Computed values

- NaLi2S3 in Amm2: DFT (PBEsol) average distance from Li to its 6 nearest neighbors 2.684 Å
- NaLi5CdCl8 in Immm: DFT (PBE) average distance from Li to its 6 nearest neighbors 2.638 Å